{"compound": "Ge2 Ta1 Zr2", "space_group": "P4/mbm, tetragonal", "method": "r2SCAN", "4p-projected electron count per Ge site in the occupied bands": 3.0, "germanium 4p band centre (filled states only, Fermi level at zero) [eV]": -3.30}
{"compound": "Ba6 I3 Sb1 Te2", "space_group": "C2/m, monoclinic", "method": "r2SCAN+rVV10", "5s-projected electron count per Te site in the occupied bands": 1.8, "tellurium 5s band centre (filled states only, Fermi level at zero) [eV]": -11.80, "5p-projected electron count per Te site in the occupied bands": 5.4, "tellurium 5p band centre (filled states only, Fermi level at zero) [eV]": -3.56, "5p-projected electron count per I site in the occupied bands": 5.7, "iodine 5p band centre (filled states only, Fermi level at zero) [eV]": -5.53}
{"compound": "Ti2SbP", "space_group": "R3m", "method": "r2SCAN", "3d-projected electron count per Ti site in the occupied bands": 3.0, "titanium 3d band centre (filled states only, Fermi level at zero) [eV]": -2.22, "5s-projected electron count per Sb site in the occupied bands": 1.6, "antimony 5s band centre (filled states only, Fermi level at zero) [eV]": -9.74, "5p-projected electron count per Sb site in the occupied bands": 3.6, "antimony 5p band centre (filled states only, Fermi level at zero) [eV]": -3.09}
{"compound": "Co3 Rh1 Sb4", "space_group": "P2/m, monoclinic", "method": "r2SCAN", "5p-projected electron count per Sb site in the occupied bands": 3.4, "antimony 5p band centre (filled states only, Fermi level at zero) [eV]": -3.94}
{"compound": "Hf4 In3 Ti1", "space_group": "P4/mmm, tetragonal", "method": "r2SCAN", "5p-projected electron count per In site in the occupied bands": 2.3, "indium 5p band centre (filled states only, Fermi level at zero) [eV]": -3.13}
{"compound": "As1 Ge1 La2 Pt2", "space_group": "P-6m2, hexagonal", "method": "r2SCAN", "4s-projected electron count per Ge site in the occupied bands": 1.4, "germanium 4s band centre (filled states only, Fermi level at zero) [eV]": -8.66, "4p-projected electron count per Ge site in the occupied bands": 3.0, "germanium 4p band centre (filled states only, Fermi level at zero) [eV]": -2.53, "4s-projected electron count per As site in the occupied bands": 1.5, "arsenic 4s band centre (filled states only, Fermi level at zero) [eV]": -11.42}
{"compound": "Cu1 Lu1 Rb1 Se3", "space_group": "Cmcm, orthorhombic", "method": "r2SCAN+rVV10", "4p-projected electron count per Rb site in the occupied bands": 6.0, "rubidium 4p band centre (filled states only, Fermi level at zero) [eV]": -10.46, "5d-projected electron count per Lu site in the occupied bands": 2.1, "4f-projected electron count per Lu site in the occupied bands": 14, "lutetium 4f band centre (filled states only, Fermi level at zero) [eV]": -4.11, "3d-projected electron count per Cu site in the occupied bands": 9.6}
{"compound": "F5 Hg2 Si1", "space_group": "Cm, monoclinic", "method": "r2SCAN+rVV10", "5d-projected electron count per Hg site in the occupied bands": 10, "mercury 5d band centre (filled states only, Fermi level at zero) [eV]": -6.17, "3p-projected electron count per Si site in the occupied bands": 0.7, "silicon 3p band centre (filled states only, Fermi level at zero) [eV]": -7.32, "2p-projected electron count per F site in the occupied bands": 5.7, "fluorine 2p band centre (filled states only, Fermi level at zero) [eV]": -5.75}
{"compound": "Bi2 Ca1 O6 Rh1", "space_group": "P21/c, monoclinic", "method": "r2SCAN", "2p-projected electron count per O site in the occupied bands": 5.0, "oxygen 2p band centre (filled states only, Fermi level at zero) [eV]": -3.57}
{"compound": "Ge2 Rh4 Y1", "space_group": "Pnma, orthorhombic", "method": "r2SCAN", "4d-projected electron count per Y site in the occupied bands": 2.0, "yttrium 4d band centre (filled states only, Fermi level at zero) [eV]": -3.01, "4d-projected electron count per Rh site in the occupied bands": 8.4, "rhodium 4d band centre (filled states only, Fermi level at zero) [eV]": -2.60, "4s-projected electron count per Ge site in the occupied bands": 1.3, "germanium 4s band centre (filled states only, Fermi level at zero) [eV]": -9.78}
{"compound": "C16H14MnN3O4", "space_group": "P-1, triclinic", "method": "r2SCAN+rVV10", "2p-projected electron count per N site in the occupied bands": 3.5, "occupied N 2p band center relative to the valence band maximum [eV]": -5.46, "1s-projected electron count per H site in the occupied bands": 0.7, "occupied H 1s band center relative to the valence band maximum [eV]": -6.16, "3d-projected electron count per Mn site in the occupied bands": 5.8, "occupied Mn 3d band center relative to the valence band maximum [eV]": -1.77}
{"compound": "Ag14 Cu1 Ge1", "space_group": "Amm2, orthorhombic", "method": "r2SCAN", "4p-projected electron count per Ge site in the occupied bands": 3.2, "germanium 4p band centre (filled states only, Fermi level at zero) [eV]": -3.43}
{"compound": "Al2 Se4 Zn1", "space_group": "P-42m, tetragonal", "method": "r2SCAN", "3d-projected electron count per Zn site in the occupied bands": 10, "occupied Zn 3d band center relative to the valence band maximum [eV]": -6.25, "3p-projected electron count per Al site in the occupied bands": 1.6, "4p-projected electron count per Se site in the occupied bands": 4.7, "occupied Se 4p band center relative to the valence band maximum [eV]": -2.25}
{"compound": "O4 Y2 Zn1", "space_group": "C2/m, monoclinic", "method": "r2SCAN", "4d-projected electron count per Y site in the occupied bands": 1.2, "occupied Y 4d band center relative to the valence band maximum [eV]": -2.45, "3d-projected electron count per Zn site in the occupied bands": 9.9, "occupied Zn 3d band center relative to the valence band maximum [eV]": -5.08, "2p-projected electron count per O site in the occupied bands": 5.0, "occupied O 2p band center relative to the valence band maximum [eV]": -1.81}
{"compound": "Eu3 Ir1 O7", "space_group": "Cmcm, orthorhombic", "method": "r2SCAN", "5d-projected electron count per Eu site in the occupied bands": 1.1, "europium 5d band centre (filled states only, Fermi level at zero) [eV]": -3.64, "4f-projected electron count per Eu site in the occupied bands": 6.3, "europium 4f band centre (filled states only, Fermi level at zero) [eV]": -1.14, "5d-projected electron count per Ir site in the occupied bands": 6.3, "iridium 5d band centre (filled states only, Fermi level at zero) [eV]": -4.64}
{"compound": "Ag1 F6 Li1 Pd1", "space_group": "P-31c, trigonal", "method": "r2SCAN", "4d-projected electron count per Ag site in the occupied bands": 9.8, "occupied Ag 4d band center relative to the valence band maximum [eV]": -0.90, "4d-projected electron count per Pd site in the occupied bands": 7.6, "occupied Pd 4d band center relative to the valence band maximum [eV]": -4.25, "2p-projected electron count per F site in the occupied bands": 5.6, "occupied F 2p band center relative to the valence band maximum [eV]": -4.13}
{"compound": "Al3 Cu2 Ru1", "space_group": "P4/mmm, tetragonal", "method": "r2SCAN", "4d-projected electron count per Ru site in the occupied bands": 7.7, "ruthenium 4d band centre (filled states only, Fermi level at zero) [eV]": -2.61, "3d-projected electron count per Cu site in the occupied bands": 9.7, "copper 3d band centre (filled states only, Fermi level at zero) [eV]": -4.10, "3p-projected electron count per Al site in the occupied bands": 2.3, "aluminum 3p band centre (filled states only, Fermi level at zero) [eV]": -4.36}
{"compound": "O3-NaTiS2", "space_group": "R-3m, rhombohedral", "method": "r2SCAN", "3d-projected electron count per Ti site in the occupied bands": 2.7, "titanium 3d band centre (filled states only, Fermi level at zero) [eV]": -3.05, "3p-projected electron count per S site in the occupied bands": 4.9, "sulfur 3p band centre (filled states only, Fermi level at zero) [eV]": -4.02}
{"compound": "Ge2 Pd1 Sc2", "space_group": "C2/m, monoclinic", "method": "r2SCAN", "4p-projected electron count per Ge site in the occupied bands": 3.2, "germanium 4p band centre (filled states only, Fermi level at zero) [eV]": -3.17}
{"compound": "IrPt2B2", "space_group": "C2/m", "method": "r2SCAN", "5d-projected electron count per Ir site in the occupied bands": 7.8, "iridium 5d band centre (filled states only, Fermi level at zero) [eV]": -4.06, "5d-projected electron count per Pt site in the occupied bands": 8.8, "platinum 5d band centre (filled states only, Fermi level at zero) [eV]": -3.98, "2p-projected electron count per B site in the occupied bands": 2.4, "boron 2p band centre (filled states only, Fermi level at zero) [eV]": -5.81}
{"compound": "BaLa2IrO6(O2)", "space_group": "P2/m", "method": "r2SCAN", "5p-projected electron count per Ba site in the occupied bands": 5.9, "occupied Ba 5p band center relative to the valence band maximum [eV]": -11.19, "5d-projected electron count per La site in the occupied bands": 1.1, "occupied La 5d band center relative to the valence band maximum [eV]": -3.32, "4f-projected electron count per La site in the occupied bands": 0.2, "occupied La 4f band center relative to the valence band maximum [eV]": -2.24}
{"compound": "C2 Dy2 Re1", "space_group": "Pnma, orthorhombic", "method": "r2SCAN", "5d-projected electron count per Dy site in the occupied bands": 2.0, "5d-projected electron count per Re site in the occupied bands": 5.7, "rhenium 5d band centre (filled states only, Fermi level at zero) [eV]": -3.29, "2p-projected electron count per C site in the occupied bands": 3.3, "carbon 2p band centre (filled states only, Fermi level at zero) [eV]": -3.43}
{"compound": "ordered Ba0.5Sr0.5Ga2", "space_group": "P6/mmm, hexagonal", "method": "r2SCAN", "5p-projected electron count per Ba site in the occupied bands": 6.0, "barium 5p band centre (filled states only, Fermi level at zero) [eV]": -13.69, "4s-projected electron count per Ga site in the occupied bands": 1.1, "gallium 4s band centre (filled states only, Fermi level at zero) [eV]": -6.32, "4p-projected electron count per Ga site in the occupied bands": 2.6, "gallium 4p band centre (filled states only, Fermi level at zero) [eV]": -2.08}
{"compound": "Al6 Ga1 Zn8", "space_group": "P-3, trigonal", "method": "r2SCAN", "3d-projected electron count per Zn site in the occupied bands": 10, "zinc 3d band centre (filled states only, Fermi level at zero) [eV]": -8.09, "4s-projected electron count per Ga site in the occupied bands": 1.5, "gallium 4s band centre (filled states only, Fermi level at zero) [eV]": -5.08, "4p-projected electron count per Ga site in the occupied bands": 2.1, "gallium 4p band centre (filled states only, Fermi level at zero) [eV]": -3.82}
{"compound": "Cl3 Sc1", "space_group": "R-3, rhombohedral", "method": "r2SCAN+rVV10", "3d-projected electron count per Sc site in the occupied bands": 1.5, "3p-projected electron count per Cl site in the occupied bands": 5.4, "occupied Cl 3p band center relative to the valence band maximum [eV]": -1.42}
{"compound": "B1 Ca1 Ni2 Rh1", "space_group": "P4/mmm, tetragonal", "method": "r2SCAN", "3d-projected electron count per Ni site in the occupied bands": 8.9, "nickel 3d band centre (filled states only, Fermi level at zero) [eV]": -1.90, "4d-projected electron count per Rh site in the occupied bands": 8.5, "rhodium 4d band centre (filled states only, Fermi level at zero) [eV]": -2.73, "2p-projected electron count per B site in the occupied bands": 2.8, "boron 2p band centre (filled states only, Fermi level at zero) [eV]": -4.38}
{"compound": "B1 F5 In2", "space_group": "Cm, monoclinic", "method": "r2SCAN+rVV10", "2p-projected electron count per F site in the occupied bands": 5.5, "occupied F 2p band center relative to the valence band maximum [eV]": -6.25}
{"compound": "Fe1 Nb6 W5", "space_group": "Immm, orthorhombic", "method": "r2SCAN", "4d-projected electron count per Nb site in the occupied bands": 4.3, "niobium 4d band centre (filled states only, Fermi level at zero) [eV]": -2.25, "5d-projected electron count per W site in the occupied bands": 5.0, "tungsten 5d band centre (filled states only, Fermi level at zero) [eV]": -2.11, "3d-projected electron count per Fe site in the occupied bands": 6.7, "iron 3d band centre (filled states only, Fermi level at zero) [eV]": -2.14}
{"compound": "guyanaite (CrO(OH))", "space_group": "Pmn21, orthorhombic", "method": "r2SCAN+U", "3d-projected electron count per Cr site in the occupied bands": 4.1, "occupied Cr 3d band center relative to the valence band maximum [eV]": -2.21, "2p-projected electron count per O site in the occupied bands": 5.0, "occupied O 2p band center relative to the valence band maximum [eV]": -3.96, "1s-projected electron count per H site in the occupied bands": 0.3, "occupied H 1s band center relative to the valence band maximum [eV]": -6.97}
{"compound": "Ba1 Br6 Li1 Pu1", "space_group": "P-31c, trigonal", "method": "r2SCAN+U", "5p-projected electron count per Ba site in the occupied bands": 6.0, "occupied Ba 5p band center relative to the valence band maximum [eV]": -12.19, "6d-projected electron count per Pu site in the occupied bands": 1.8, "5f-projected electron count per Pu site in the occupied bands": 5.2, "occupied Pu 5f band center relative to the valence band maximum [eV]": -0.56, "4p-projected electron count per Br site in the occupied bands": 5.5}
{"compound": "Cu2 Pa1 Ra2 Se5", "space_group": "C2/m, monoclinic", "method": "r2SCAN+rVV10", "3d-projected electron count per Cu site in the occupied bands": 9.7, "occupied Cu 3d band center relative to the valence band maximum [eV]": -3.11, "6d-projected electron count per Pa site in the occupied bands": 2.7, "5f-projected electron count per Pa site in the occupied bands": 1.8, "occupied Pa 5f band center relative to the valence band maximum [eV]": -1.81, "4p-projected electron count per Se site in the occupied bands": 4.9}
{"compound": "As1 F6 K1 Rb2", "space_group": "Fm-3m, cubic", "method": "r2SCAN", "4p-projected electron count per Rb site in the occupied bands": 6.0, "occupied Rb 4p band center relative to the valence band maximum [eV]": -10.03, "3p-projected electron count per K site in the occupied bands": 6.0, "occupied K 3p band center relative to the valence band maximum [eV]": -11.69, "4s-projected electron count per As site in the occupied bands": 1.8, "occupied As 4s band center relative to the valence band maximum [eV]": -7.13}